Computed values

Q: What does TASK give for Cd3MgS2Te2 (P3m1)?
A: The electron band mass is 0.21 m_0.

Q: What does AM05 give for Cu2CdHfSe2Te2 (Fmm2) (remark: doubtful)?
A: The electron band mass is 0.60 m_0.

Task: estimate the DFT (r2SCAN) result for Hg3K3Rb3SeTe2 (Imm2) (remark: doubtful).
Answer: electron band mass 0.46 m_0

Q: What does DFT (LDA) give for BiSiTe3 (R-3)?
A: The electron band mass is 0.10 m_0.

Q: What does DFT (LDA) give for Cs3H4KO4 (P1)?
A: The electron band mass is 0.37 m_0.

Q: What does DFT (PBEsol) give for CuAl3P2Se2 (P-4m2)?
A: The electron band mass is 0.40 m_0.

Task: estimate the DFT (r2SCAN) result for CsLiO2Zn (I-4m2).
Answer: electron band mass 0.35 m_0

Task: estimate the DFT (PBEsol) result for SSc2Se3Tl2 (P3m1).
Answer: electron band mass 0.88 m_0